MACE-MPA-0 (machine-learned potential) predicts that Ni2CoRu3Si4 (P2/m) has a mean atomic volume of 13.2 Å³ per atom.